hexagonal LaP (P63/mmc)
functional: HSE06
formation enthalpy: -1.56 eV/atom
experiment: LaP (NaCl type, Fm-3m): formation enthalpy = -72.2 kcal/mol, or -1.57 eV/atom

hieratite (K2SiF6)
functional: r2SCAN
net magnetization: 0.00 Bohr magnetons per atom

orthorhombic CuSiO3 (Pmma)
functional: r²SCAN+rVV10
calculated density: 4.14 g/cm^3
energy above the convex hull of competing phases: 56 meV per atom
cohesive energy: 5.60 eV/atom

monoclinic Y2Sc2Zr3Ta4C8 (C2/m), He_i
functional: r2SCAN
He binding energy (one added atom): -0.70 eV
ΔV on adding one He atom: 3.5 Å3
change in total cell magnetisation on addition of one helium atom: 0.00 μB

TaNi13Pd2Al4 (C2/m)
functional: r2SCAN
volume per atom: 11.7 Å³/atom

triclinic Cu5AuGe5BO18 (P1)
functional: r²SCAN+U
calculated minimum vertical gap between the valence and conduction bands: 1.82 eV

tetragonal Y10HfN12 (I4mm)
functional: r2SCAN
net magnetization: 0.00 Bohr magnetons per atom

orthorhombic SnO2 (Pbcn)
functional: r2SCAN
bulk elastic modulus: 196 GPa
experiment: SnO2 (P42/mnm): bulk modulus = 205 GPa

rhombohedral Hf3Zr9O4 (R32), He_i
functional: r2SCAN
change in total cell magnetisation on addition of one helium atom: 0.00 μB

tetragonal NaCaSbO4(110) (P4122)
functional: r2SCAN
surface energy σ: 0.90 J m-2

monoclinic BiCuRuS4 (P21)
functional: HSE06+D3
calculated minimum vertical gap between the valence and conduction bands: 1.20 eV
calculated band gap in the presence of spin-orbit coupling: 1.05 eV
calculated density: 6.64 g/cm^3
energy above the convex hull of competing phases: 170 meV per atom

triclinic GdBi30CrSe40S8 (P1)
functional: r²SCAN+rVV10
remark: the magnetic order is undecided
maximum on-site magnetic moment: 6.98 μB
magnetization: 0.02 T
energy of the lowest non-ferromagnetic order relative to the ferromagnetic state: -1 meV per magnetic atom

rhombohedral K3TlNbO3F3 (R3c)
functional: r2SCAN
ε_elec from r2SCAN: 2.76

monoclinic Li2Sc3Zr5N9 (P2/m)
functional: r2SCAN
formation enthalpy: -1.87 eV/atom

cubic HfMo2(311) (Fd-3m)
functional: r2SCAN
surface energy σ: 2.84 J m-2

BaMn(SO4)2 (P321), (10-11) surface
functional: r²SCAN+U
surface energy σ: 0.53 J m-2

orthorhombic SiB2O5 (Pna21)
functional: r2SCAN
calculated density: 2.20 g/cm^3
energy above the convex hull of competing phases: 42 meV per atom
cohesive energy: 6.59 eV/atom

Sc4Ta4SiC6 (P2/m), interstitial He
functional: r2SCAN
remark: in a cell of 30 atoms
He binding energy (one added atom): -0.81 eV
ΔV on adding one He atom: 4.9 Å3

monoclinic V3Ni10Si(112) (C2/m)
functional: r2SCAN
WF: 4.86 eV

orthorhombic Al2VS4 (Pnma)
functional: r²SCAN+rVV10
net magnetization: 0.00 Bohr magnetons per atom

cubic LiVIr2 (Fm-3m)
functional: r²SCAN+rVV10
net magnetization: 0.00 Bohr magnetons per atom

cubic K3Ca12Bi4Se3Br9 (Pm-3n)
functional: r2SCAN
elastic shear modulus: 20 GPa
Young's modulus: 49 GPa

orthorhombic Ti2Os3Si (Cmmm)
functional: r2SCAN
elastic shear modulus: 159 GPa
Young's modulus: 401 GPa

monoclinic Li4CdGe2Te2Se5 (Cc)
functional: derived from HSE06, and from the study of doping limits (r²SCAN+rVV10, against HSE06's band edges)
energy difference between the n-type and p-type doping limits: 0.54 eV